First-principles data

DFT (r2SCAN) gives Mg2GaPN4 in Pmn2_1 a total (electronic + ionic) dielectric constant of 8.7.